Computed values

The point defect Os$_{Si}$ in 4H-CSi in P6$_3$mc, No. 186 (4H polytype, charge -1, spin 1/2, on the hexagonal site of Si, about Cs symmetry, nucleus: C with 4 Si at 1.88 to 1.90 Å, 4.77 Å from the atom with the most spin) was studied in HSE06 hybrid DFT, where its isotropic ¹³C hyperfine coupling a equals 15.1 MHz, its axial ¹³C hyperfine coupling b (A∥ = a + 2b) equals 0.72 MHz, its net spin on the atom (in its Voronoi cell) equals 0.009 electrons, its net s spin on the atom (in its PAW sphere) equals 0.002 electrons and its net p spin on the atom (in its PAW sphere) equals 0.004 electrons.
Within DD-PBE0 on HSE06 geometries, O on C's site next to Sn on C's site in C in Fd-3m (charge -1, spin 1/2, about C1 symmetry, nucleus: C with 4 C at 1.48 to 1.56 Å, 1.48 Å from the atom with the most spin) is found to have an isotropic ¹³C hyperfine coupling a of -22.2 MHz, an axial ¹³C hyperfine coupling b (A∥ = a + 2b) of 1.78 MHz and a net spin on the atom (in its Voronoi cell) of 0.005 electrons.
C on O's site next to Ge on Al's site in alpha-Al2O3 in R-3c (charge +1, spin 1, about C1 symmetry, nucleus: C with 1 Ge at 1.86 Å and 3 Al at 1.98 to 2.19 Å, part of the defect and with the most spin) was studied in PBEsol on HSE06 geometries, where its isotropic ¹³C hyperfine coupling a equals 34.4 MHz, its axial ¹³C hyperfine coupling b (A∥ = a + 2b) equals -32.4 MHz and its net spin on the atom (in its Voronoi cell) equals 1.345 electrons.
Within PBEsol on HSE06 geometries, the (S$_{O}$–C$_{O}$) defect complex in monoclinic HfO$_2$ (charge -1, spin 1/2, on the O site with 4 Hf at a mean 2.20 Å and the O site with 3 Hf at a mean 2.08 Å, about C1 symmetry, nucleus: C with 4 Hf at 2.17 to 2.26 Å and 1 S at 2.39 Å, part of the defect and with the most spin) (remark: this charge is never the stable one) is found to have an isotropic ¹³C hyperfine coupling a of 47.2 MHz, an axial ¹³C hyperfine coupling b (A∥ = a + 2b) of 39.8 MHz and a net spin on the atom (in its Voronoi cell) of 0.448 electrons.